Computed values

formula & system & method & remark & In 1s binding energy shift in the initial-state approximation, relative to the In mean in the pristine film [eV] & initial-state In 1s core-level binding energy shift relative to the same atom in the defect-free structure [eV] \\
\hline
low-density a-InGaZnO$_4$ model with ρ = 5.53 g·cm⁻³ & In atom (bonded to 5 O; 3.84 Å from the defect) at interstitial H (charge -1; as a hydroxyl; nearest metals Zn at 2.4 Å, Zn at 2.5 Å, Zn at 2.6 Å, In at 3.3 Å and Ga at 3.4 Å) & r2SCAN & not checked against measurements; a learned potential made the glass; it may ionize in a larger cell; metals trap two of the electrons, and in HSE06 such forms are almost never as stable as charge +1; includes a lasting rearrangement of the glass; without the cell's charged background, about 0.2 eV higher per unit of positive charge; with the core hole its sign may differ & -0.52 & -0.18 \\